crystal & system & method & remark & unpaired electron count at charge 0 & unpaired electron count at charge -1 \\
\hline
4H-zinc(II) sulfide & substitutional Li on the Zn site, site 2b at 1/3 2/3 0.25 & r2SCAN with HSE06 band edges & further charges may be stable & 1 & 0.00 \\